Calculated properties

Calculations on neutral V_{K} in tetragonal KIn₂ClBr₂ in I4/mmm (30-atom supercell, elemental reference states) with r2SCAN meta-GGA yield a defect formation energy of 3.24 eV.
With HSE06 hybrid DFT, we obtain for neutral Y_{Mg} (next to 10 Mg, 1 Mn and 1 Y) in hexagonal intermetallic Mg₁₄YMn in P6̄m2 (32-atom supercell, elemental reference states) (remark: doubtful: it includes the strain energy of another functional's geometry) a defect formation energy of 0.06 eV.
Calculations on neutral V_{Sn} (site 3 of 3) in orthorhombic intermetallic Sr₂MgGa₃Sn₄ in C222 (30-atom supercell, elemental reference states) with MS0 (remark: doubtful: it includes the strain energy of another functional's geometry) yield a defect formation energy of 0.73 eV.
Calculations on neutral V_{C} (site 2 of 3) in rhombohedral hafnium molybdenum carbide (Hf₄MoC₅) in R3̄m (30-atom supercell, elemental reference states) with r2SCAN meta-GGA yield a defect formation energy of 1.78 eV.
Calculations on a neutral Fe-on-Ta antisite (8-fold site) in Ta3W2Fe in P4/mmm (24-atom cell, from the pure elements) with MACE-MPA-0 (machine-learned potential) yield a defect formation energy of 1.38 eV.
Calculations on neutral Vac_{Al} (site 2 of 2) in orthorhombic intermetallic VCu₅Al₂ in Pmmm (32-atom supercell, elemental reference states) with DFT (PBEsol) yield a defect formation energy of 2.33 eV.
Calculations on neutral Al_{Ca} in orthorhombic intermetallic CaAuAl in Pnma (24-atom supercell, elemental reference states) with optB88-vdW (remark: doubtful: it includes the strain energy of another functional's geometry) yield a defect formation energy of 1.54 eV.
With r2SCAN+SOC, we obtain for a neutral Ir vacancy in Ba2IrAgN in P4/mmm (30-atom cell, from the pure elements) (remark: doubtful: it includes the strain energy of another functional's geometry) a defect formation energy of 2.57 eV.
With HSE06 hybrid DFT, we obtain for neutral V_{Ca} (next to 11 Au and 5 Sn) in triclinic intermetallic Ca₃Au₈Sn₃ in P1̄ (28-atom supercell, elemental reference states) (remark: doubtful: it includes the strain energy of another functional's geometry) a defect formation energy of 3.13 eV.
With DFT-LDA, we obtain for neutral V_{S} (site 7 of 8) in monoclinic ordered Hg₀.₃₇₅Zn₀.₆₂₅S in Pm (32-atom supercell, elemental reference states) (remark: doubtful: it includes the strain energy of another functional's geometry) a defect formation energy of 2.74 eV.
With HSE06 hybrid DFT, we obtain for neutral Al_{Sc} in orthorhombic intermetallic ScZnGaAl in Pmmm (32-atom supercell, elemental reference states) (remark: doubtful: it includes the strain energy of another functional's geometry) a defect formation energy of 2.91 eV.
Calculations on neutral V_{Ga} (site 1 of 2) in orthorhombic indium gallium telluride (InGa₄Te₇) in Pmn2₁ (24-atom supercell, elemental reference states) with HSE06 hybrid DFT (remark: doubtful: it includes the strain energy of another functional's geometry) yield a defect formation energy of 1.95 eV.
Calculations on neutral V_{As} in monoclinic As₂Te₅ in C2/m (35-atom supercell, As-rich conditions) with rVV10 yield a defect formation energy of 0.80 eV.
Calculations on neutral Vac_{O} (site 5 of 8) in monoclinic magnesium vanadium oxide (MgV₄O₈) in Pm (26-atom supercell, elemental reference states) with r2SCAN+D3(BJ)-ATM (remark: doubtful: it includes the strain energy of another functional's geometry) yield a defect formation energy of 5.60 eV.
With BEEF-vdW, we obtain for a neutral P vacancy in Sr2Pd5P2 in P4/mmm (36-atom cell, from the pure elements) (remark: doubtful: it includes the strain energy of another functional's geometry) a defect formation energy of 1.61 eV.
Calculations on a neutral C vacancy (next to 3 Ta and 3 Y) in Y2Ta2C3 in P-1 (35-atom cell, from the pure elements) with r2SCAN meta-GGA yield a defect formation energy of 2.53 eV.
With SevenNet-0 (machine-learned potential), we obtain for neutral V_{F} in tetragonal BaAlSiF in P4/nmm (32-atom supercell, elemental reference states) a defect formation energy of 5.10 eV.
With MACE-MPA-0 (machine-learned potential), we obtain for neutral V_{Ir} (site 2 of 4) in tetragonal intermetallic ZrTa₂Ir₉ in P4/mmm (24-atom supercell, elemental reference states) a defect formation energy of 2.91 eV.
Calculations on a neutral Li-on-Ta antisite in LiTaCoAl in F-43m (32-atom cell, from the pure elements) with DFT (PBEsol) (remark: doubtful) yield a defect formation energy of 1.88 eV.
Calculations on neutral Al_{Ti} (site 3 of 5) in trigonal titanium niobium aluminum carbide (Ti₅NbAl₂C₄) in P3m1 (48-atom supercell, elemental reference states) with r2SCAN meta-GGA yield a defect formation energy of 1.83 eV.
With BEEF-vdW, we obtain for neutral V_{Ni} (site 2 of 2) in tetragonal intermetallic Ti₈PdNi₃ in P4/mmm (48-atom supercell, elemental reference states) (remark: doubtful: it includes the strain energy of another functional's geometry) a defect formation energy of 1.63 eV.
Calculations on neutral S_{Se} (site 1 of 4) in monoclinic ordered Cd₀.₁₂₅Hg₀.₈₇₅S₀.₅Se₀.₅ in Pm (32-atom supercell, elemental reference states) with DFT (PBEsol) yield a defect formation energy of 0.02 eV.
Calculations on neutral Se_{Cd} (site 2 of 3) in monoclinic ordered Cd₀.₆Zn₀.₄Se₀.₈Te₀.₂ in Cm (30-atom supercell, elemental reference states) with DFT (PBEsol) yield a defect formation energy of 2.51 eV.
With DFT-LDA, we obtain for neutral Hᵢ in orthorhombic intermetallic Mo₁₂Ir₂PtAl in Pmm2 (32-atom supercell, elemental reference states) (remark: doubtful: it includes the strain energy of another functional's geometry) a defect formation energy of -0.19 eV.